rhombohedral TlSn4 in R-3m / r2SCAN / volume 34 Å³ per atom
Ge13Se3 in Cmcm / HSE06 / volume 26 Å³ per atom